DFT results

Compound	Space group	System	Functional	Work function [eV]
HfTiMnRh	-	slab cut parallel to the (110) plane, about 9 Å thick	GGA-PBEsol	4.34
CoNi$_5$	P$\bar{6}$m2, #187	(11$\bar{2}$0) surface plane, 7.3 Å film	GGA-PBEsol	4.58